DFT results

Calculations on the band of the antisymmetric N-H stretch of weakly hydrogen-bonded NH2 bonded to Si (one mode per cell) at the reacting site after the step N-H* + RuCp2 → N-Ru(C5H5)* + CpH on (0001)-oriented β-Si$_3$N$_4$ with 6.0 NH$_2$ and 6.0 NH surface species per nm² (1.5 nm² cell) with r2SCAN+rVV10 (remark: such values missed their lab check in r2SCAN+rVV10; the product may have lower forms; rough for a hydrogen-bonded group) yield a Morse-corrected vibrational frequency of 3432 cm-1.
Calculations on the band of the O-H stretch of hydrogen-bonded OH bonded to two Al (the lower in wavenumber of 2 such; one mode per cell) on amorphous Al$_2$O$_3$ with 7.2 OH/nm² (1.1 nm² cell) with r2SCAN+rVV10 (remark: such values missed their lab check in r2SCAN+rVV10; one small patch, and a learned potential made the glass; rough for a hydrogen-bonded group) yield a Morse-corrected vibrational frequency of 3190 cm-1.